First-principles data

formula; symmetry; system; functional; E_vac − E_F [eV]
Ca2Zn3Al; P63/mmc; (10-10) surface, 14.5 Å film; HSE06 hybrid DFT; 2.87